We ran r2SCAN meta-GGA on MoCr7 (space group I4/mmm) (+1% biaxial strain in the (001) plane) and found that its lowest optical phonon at the zone centre (negative if imaginary) is 169.0 cm⁻¹. We ran HSE06 hybrid DFT on WNbC2 (space group Pmm2, No. 25) (on the lattice of WMoC2) and found that its density of states within about 0.2 eV of the Fermi level is 0.465 states/eV per atom and its mean Fermi velocity is 4.660 10⁵ m/s. We ran r2SCAN meta-GGA on Ag2MgI4 (space group P-42m, No. 111) and found that its lowest optical phonon at the zone centre (negative if imaginary) is 24.46 cm⁻¹, its mean electronic relative permittivity is 3.939, its long-wavelength refractive index (mean over directions) is 1.985 and its birefringence (extraordinary less ordinary index) is -0.012. We ran GGA-PBEsol on Pt3Cd (space group Pm-3m) and found that its density of states within about 0.2 eV of the Fermi level is 0.975 states/eV per atom.